DFT results

Crystal  Space group  System  Theory  Remark  Quasi-particle gap from single-shot GW [eV]  experiment
O6 Sm3 Tm1  R3̄, #148  -  G0W0 from r²SCAN  4f levels left out  6.11  -
Ca6 O8 Ti1  Fm3̄m, #225  -  G0W0 from r²SCAN  -  6.07  -
As1 Te1 Y1  Pnma, #62  -  G0W0 from r²SCAN  -  0.57  -
Ge1 Li2 Te4 Tl2  Ibam, #72  -  G0W0 from r²SCAN  -  1.22  -
AsTeSe2  P1  -  G0W0 from r²SCAN  -  0.83  -
HgCd4S5  R3m  -  G0W0 from r²SCAN  -  1.66  -
Ba1 O3 Si1  P2₁/c, #14  -  G0W0 from r²SCAN  -  7.65  -
Dy1 K1 O6 Sr1 W1  F4̄3m, #216  -  G0W0 from r²SCAN  4f levels left out  4.47  -
Al2 O11 Te4  P2₁/c, #14  -  G0W0 from r²SCAN  -  4.80  -
In4 O9 Sc2  P3̄c1, #165  -  G0W0 from r²SCAN  -  4.36  -
Ca3 O8 P2  R3̄m, #166  atoms: as cut  G0W0 from r²SCAN  -  8.91  -
Cd2 O7 P2  P1̄, #2  -  G0W0 from r²SCAN  -  5.77  -
F6 Rb2 Si1  Fm3̄m, #225  -  G0W0 from r²SCAN  -  12.71  -
Ge1 Se3  P2₁/m, #11  against: water  G0W0 from r²SCAN  -  0.50  Ge1 Se3 (amorphous): optical gap 2.12 eV (film, evaporated, annealed at 250 C, Tauc plot)
ordered CdTe₀.₂₅Se₀.₅S₀.₂₅  I4̄2m, #121  against: CdS  G0W0 from r²SCAN  -  1.77  -
orthorhombic Bi₂SiO₅  Cmc2₁, #36  -  G0W0 from r²SCAN  -  4.52  -